Crystal  Space group  Theory  Result
V2CuZn  Ama2  r²SCAN  density 7.340 g/cm^3; mean NN distance 2.387 Å; unit-cell parameter a 4.515 Å; length of lattice vector b 6.975 Å; c 6.633 Å; average distance from the Zn site to its 12 nearest neighbors 2.638 Å
trigonal Ir$_{4}$NiCu$_{5}$  P3m1  GGA-PBEsol  density 15.01 g/cm^3; mean NN distance 2.561 Å; unit-cell parameter a 2.638 Å; c 21.02 Å; average distance from the Ir site to its 12 nearest neighbors 2.640 Å
cubic USn  Pm$\bar{3}$m  GGA-PBEsol  density 11.88 g/cm^3; mean NN distance 3.187 Å; unit-cell parameter a 3.681 Å; average distance from the Sn site to its 8 nearest neighbors 3.187 Å
tetragonal Sr$_{4}$ZnCdSi$_{4}$O$_{2}$S$_{12}$  P$\bar{4}$  HSE  density 3.163 g/cm^3; mean NN distance 2.178 Å; unit-cell parameter a 9.452 Å; c 6.214 Å; first-shell ⟨d⟩ at the Si site 1.671 Å